compound, space group, system, functional, density of states within about 0.4 eV of the Fermi energy [states/eV per atom]
ordered VW0.5Mo0.5Si4, "P2/m, No. 10", "point defect Sn(Si) (next to 1 Mo, 5 Si, 2 V and 2 W), 1 in 16", HSE12s+SOC, 0.278
Al1 C1 Nb1 Ti1, "P-3m1, No. 164", "point defect Hf(Ti), 1 in 8", DFT-PBEsol, 0.347
YCuAl2, C2/m, -, HSEsol, 0.421
ScZn2, P63/mmc, "Cd substituting for Zn (6-fold site), 1 in 24", SG4, 0.850
ordered LaNiGe0.5Si0.5, "P4mm, No. 99", "neutral point defect Ni(Ge), 24-atom cell", DFT-HSE06, 0.548
Cr3 Ge2 Mo3, "R32, No. 155", -, OFR2, 0.691
Cu1 In2 Pd9, "P4/mmm, No. 123", "neutral point defect Cu(Pd) (site 2 of 4), 24-atom cell", DFT-r2SCAN, 0.718
Nb4NiP, P4/mcc, "neutral P-on-Ni antisite, 24-atom cell", HISS, 0.539
Cu4 Pd5 W1, "P4/mmm, No. 123", -, BEEF-vdW, 0.702
MoSn5, I4/mcm, "neutral Mo-on-Sn antisite (9-fold site), 24-atom cell", DFT-PBEsol, 0.474
As5 In8 N3, "I-4m2, No. 119", -, r²SCAN+D3(BJ)-ATM, 0.189
Cu7GaAl4, P-1, "neutral Ga-on-Al antisite (next to 4 Al and 8 Cu), 24-atom cell", DFT-HSE06, 0.183